{"formula": "AgNi5Te8", "sg": "I-4m2", "case": "neutral Ag-on-Ni antisite (4-fold site), 28-atom cell", "xc": "PBEsol", "density of states within about 0.4 eV of the Fermi level [states/eV per atom]": 0.603}